Computed values

AuCd3 (space group P6_3cm) (r2SCAN-optimized geometry) was studied in HSE06, where its product ρλ of resistivity and mean free path (constant mean free path, along a) equals 14.6 ×10⁻¹⁶ Ω m², its product ρλ of resistivity and mean free path (constant mean free path, along c) equals 18.7 ×10⁻¹⁶ Ω m² and its product ρλ of resistivity and mean free path (constant mean free path, from the conductivity's mean over directions) equals 15.8 ×10⁻¹⁶ Ω m².
Mg3In (space group P63/mmc) (r2SCAN structure) was studied in r2SCAN, where its product ρλ of resistivity and mean free path (constant mean free path, along a) equals 10.7 ×10⁻¹⁶ Ω m², its product ρλ of resistivity and mean free path (constant mean free path, along c) equals 10.0 ×10⁻¹⁶ Ω m² and its product ρλ of resistivity and mean free path (constant mean free path, from the conductivity's mean over directions) equals 10.5 ×10⁻¹⁶ Ω m².
AlB2-type NbB2 was studied in HSE06 (remark: not checked against measurements), where its product ρλ of resistivity and mean free path (constant mean free path, along a) equals 6.07 ×10⁻¹⁶ Ω m², its product ρλ of resistivity and mean free path (constant mean free path, along c) equals 5.94 ×10⁻¹⁶ Ω m² and its product ρλ of resistivity and mean free path (constant mean free path, averaged over directions) equals 6.03 ×10⁻¹⁶ Ω m².
Within r2SCAN, B2 AuCd (space group Pm-3m) (r2SCAN structure) (remark: the lattice has imaginary phonons at 295 K in one or more functionals) is found to have a product ρλ of resistivity and mean free path (constant mean free path) of 9.29 ×10⁻¹⁶ Ω m².